Compound	Symmetry	System	Functional	Remark	Result
monoclinic HfO2	-	(Si_Hf + V_O) complex, at the O site with 3 Hf neighbors (average distance 2.08 Å), spin moment 0 μB in the 0 charge state and 1 μB in the -1 charge state	r2SCAN + one-dimensional multiphonon theory with HSE06 coupling	one vibration describes it poorly; from an extrapolated curve; such values missed their lab check badly, and real capture can be far faster	direct nonradiative multiphonon electron capture cross section at room temperature, initial charge state 0 1.6e-15 cm²
ordered Hf0.5Zr0.5O2	Pc	point defect S_O, 2Hf+2Zr-coordinated O site (mean 2.19 Å), net spin polarization 1 μB in the +5 charge state and 0 μB in the +4 charge state, +5 state taken in its metastable configuration	HISS + one-dimensional multiphonon theory with HSE06 coupling	it has rearranged away from the named sites; one charge is never the lowest (negative U); an unsure charge correction; a lower structure may be missing; the host also self-traps holes; the repulsion is overstated; such values missed their lab check badly, and real capture can be far faster	direct MPE hole capture cross section at room temperature (initial charge +4) 9e-22 cm²
tetragonal SrTiO3	I4/mcm	Os on Ti's site, net spin 2 μB at charge +2 and 3 μB at charge +1	r2SCAN + one-dimensional multiphonon theory with HSE06 coupling	the carrier changes its orbital on the way; depends on the cell's size; may include a distortion of the host itself; other routes probably dominate; such values missed their lab check badly, and real capture can be far faster	direct nonradiative multiphonon electron capture cross section at room temperature, initial charge state +2 4.2e-17 cm²
zincblende Si0.5Ge0.5	-	(C_Si + V_Ge) complex, ordered alloy, total magnetic moment 0 μB for q = 0 and 1 μB for q = -1	r2SCAN + one-dimensional multiphonon theory with HSE06 coupling	the same atoms are lower as another defect; the spin is unsure; may be a broken-symmetry spin state; the carrier changes its orbital on the way; from an extrapolated curve; such values missed their lab check badly, and real capture can be far faster	direct nonradiative multiphonon electron capture cross section at room temperature, initial charge state 0 3.6e-16 cm²